First-principles data

* LiIn2 in P-3m1: r2SCAN E_form -0.19 eV/atom
* PbHgS2 in P3m1: rSCAN E_form -0.34 eV/atom
* Ge2SiN4 in Cc: LDA (remark: doubtful: it includes the strain energy of another functional's geometry) E_form -0.68 eV/atom
* HfNbV2S8 in P2/m: SCAN (remark: doubtful: it includes the strain energy of another functional's geometry) E_form -1.05 eV/atom
* ordered In0.5Ga0.5N in Cm: PBE E_form -0.28 eV/atom
* 6H-carborundum in P6_3mc, relaxed from P63mc: r2SCAN (remark: doubtful: it includes the strain energy of another functional's geometry) E_form -0.36 eV/atom [observed: formation enthalpy -65.2 kJ/mol (6H, 298 K)]
* KYO2 in R-3m: MACE-MPA-0 (machine-learned potential) E_form -2.88 eV/atom
* ZrW3O8 in P-4m2: revPBE (remark: doubtful: it includes the strain energy of another functional's geometry) E_form -1.92 eV/atom